Cs3Zr7BCl20 (R-3c) was studied in r2SCAN+rVV10, where its EFG Vzz (Cs) equals -2.39 ×10²¹ V/m², its ηQ(Cs) equals 0.78, its magnitude of the Cs quadrupole coupling constant equals 0.198 MHz, its highest zero-field quadrupole resonance frequency of the Cs nuclei equals 0.040 MHz and its EFG Vzz (B) equals 0.00 ×10²¹ V/m².